{"compound": "Ir3Pt", "space_group": "P4/mmm", "method": "r2SCAN", "ρλ product along the least favorable axis [×10⁻¹⁶ Ω m²]": 6.37}
{"compound": "GaNiCaSi", "space_group": "R3m, no. 160", "method": "r2SCAN", "ρλ product along the least favorable axis [×10⁻¹⁶ Ω m²]": 15.7}
{"compound": "Zn₅Pd", "space_group": "Cmmm, no. 65", "method": "r2SCAN", "ρλ product along the least favorable axis [×10⁻¹⁶ Ω m²]": 9.32}
{"compound": "PdCaGe", "space_group": "Pnma, no. 62", "method": "r2SCAN", "ρλ product along the least favorable axis [×10⁻¹⁶ Ω m²]": 22.7}
{"compound": "Zn₅Sr", "space_group": "P6/mmm, no. 191", "method": "r2SCAN", "ρλ product along the least favorable axis [×10⁻¹⁶ Ω m²]": 14.5}
{"compound": "Pd₉Ti₂Zr", "space_group": "P4/mmm, no. 123", "method": "r2SCAN", "ρλ product along the least favorable axis [×10⁻¹⁶ Ω m²]": 52.0}
{"compound": "Zn₇Pt₄Ba₃", "space_group": "C2/m, no. 12", "method": "r2SCAN", "ρλ product along the least favorable axis [×10⁻¹⁶ Ω m²]": 49.6}
{"compound": "VTa₂B₆", "space_group": "P6/mmm, no. 191", "method": "r2SCAN", "ρλ product along the least favorable axis [×10⁻¹⁶ Ω m²]": 10.9}